Interstitial O (Oᵢ) in alpha-alumina (charge -2, atom: Al with 6 O at 1.78 to 2.09 Å, 3.9 Å from the defect) was studied in HSE06 ΔSCF on r2SCAN geometries (remark: such values missed their lab check, which had only other elements), where its Al 2p core-level binding energy shift from the defect-free crystal equals -0.91 eV.

A N–N defect pair (Nᵢ–Nᵢ) in aluminum nitride (AlN) (charge -2, atom: Al with 5 N at 1.77 to 2.15 Å, 1.8 Å from the defect) was studied in PBEsol ΔSCF on r2SCAN geometries (remark: such values missed their lab check, which had only other elements), where its Al 2p core-level binding energy shift from the defect-free crystal equals -1.72 eV.